DFT results

gas-phase dissociation IrCp(CNMe)⁻ → Ir(CNMe)⁻ + Cp, CNMe: methyl isocyanide | ωB97M-V//ωB97X-D3(BJ) (remark: not checked against measurements) | ΔE_diss(0 K): 3.92 eV
polar Pca2₁ phase of Hf₀.₅Zr₀.₅O₂ with 6.25 cat.% Ge and 6.25 cat.% Ti, stress-free, one quasi-random Hf14Zr14Ge2Ti2O64 cell | DFT-HSE06 (remark: not checked against measurements; the polar phase is strongly distorted; uncertain, as one strain is very soft) | B_H: 127 GPa | Hill-averaged shear modulus: 62 GPa
gas-phase dissociative electron attachment e⁻ + Ta(NEt)Cl3 → Ta(NEt)Cl2 + Cl⁻ | ωB97M-V//ωB97X-D3(BJ) (remark: not checked against measurements) | 0 K thermochemical threshold energy: 1.29 eV
clean RuAl(110), surface Al atom (bonded to 6 Ru and 4 Al, and to Ta of the adsorbate; 0.1 Å below the adsorbate-free surface's top heavy atom; one of 2 alike) beside intact adsorbed Ta(NMe2)5, coverage 1.00 per nm² | r2SCAN+rVV10 (remark: at best metastable, as a reacted form is lower) | shortest Al–Ru bond: 2.51 Å | longest Al–Ru bond length: 2.64 Å | smallest bond length d(Al–Al): 2.85 Å | longest Al–Al bond: 2.97 Å | length of the Al-Ta bond to the adsorbed species: 3.17 Å
amorphous HfO₂ film surface with an areal OH density of 6.7/nm², reaction O-[C5H13O2Si]* + MoO2Cl2 → O-MoO2Cl* + [C5H13O2Si]Cl* at a full inhibitor layer of trimethoxy(propyl)silane (bound by Si(nPr)(OMe)3 + H* → SiC5H13O2* + CH4O; 2.5 per nm²), less one molecule per cell,, 1.19 nm² cell | optB88-vdW//r2SCAN+rVV10 (remark: not checked against measurements; one patch of a glass that a learned potential made) | saddle-point energy relative to the isolated reactants: -0.01 eV | activation energy from the adsorbed state: 1.55 eV | reaction energy before product desorption, relative to the separated reactants: -0.86 eV
bare Ru(0001), reaction Hf(NMe2)4 → C8H23HfN4* + H* (by C-H scission; Hf(NMe2)4 = tetrakis(dimethylamido)hafnium) at a full inhibitor layer of methanesulfonic acid (bound by MeSO3H → CH3SO3* + ½ H2; 5.7 per nm²), less one molecule per cell,, 1.57 nm² cell, gas at 10 Pa | transition-state theory on optB88-vdW//r2SCAN+rVV10 (remark: not checked against measurements; a product has no bond to the surface, and might desorb; the inhibitors move aside, over an unknown barrier; with estimated vibrations) | base-10 logarithm of the reverse rate coefficient in s⁻¹ at 250 °C: 4.4
GaP (gallium phosphide), W interstitial, in the growth that favours it most, with chemical potentials relative to the elements of 0 eV for W | r2SCAN with HSE06 band edges (remark: a lower state may be missing; an unsure finite-size correction; not checked against measurements) | defect formation energy of the +4 charge state for E_F at the valence band edge: 3.96 eV | defect formation energy of the +3 charge state for E_F at the valence band edge: 3.75 eV
sublimation Sn(Me)3(OH)(s) → Sn(Me)3(OH)(g), chain structure, space group P21, an ordered model of a disordered crystal | rev-vdW-DF2 (remark: this method missed its lab check on differences between like compounds) | zero-point energy change on sublimation: -7.2 kJ mol⁻¹